When YSbV2O8 in P2 is calculated with DFT (PBEsol), the E_f is -2.4 eV/atom.
When Sc2N in I4_1/amd is calculated with DFT (LDA), the density of states within about 0.2 eV of the Fermi energy is 1.000 states/eV per atom.